Calculated properties

* hexagonal Ti3Ni3GeSi2 (space group P-62m): DFT-r2SCAN bulk elastic modulus 179 GPa